Simulation summary

clean Ru(10-10) surface, tetrakis(dimethylamido)hafnium adsorbed on a full inhibitor layer of (dimethylamino)trimethylsilane (bound by SiMe3(NMe2) → SiC5H14N* + ½ H2; 2.2 per nm²), less one molecule per cell,, 0.92 nm² supercell
functional: r²SCAN+rVV10
remark: crowded by its periodic images; its electronic state is in doubt; r2SCAN+rVV10's magnetism here may be an artefact
shortest hydrogen–ruthenium distance, from the molecule to the surface: 2.05 Å
vertical position of the precursor's Hf atom relative to the topmost non-hydrogen atom of the unperturbed layer, positive above: 0.2 Å
sum of the Bader net atomic charges over the adsorbed molecule: 0.01 e